MgLa2SnO6 [R-3]
functional: DFT (r2SCAN)
lattice constant a: 5.707 angstrom
unit-cell edge length c: 13.70 angstrom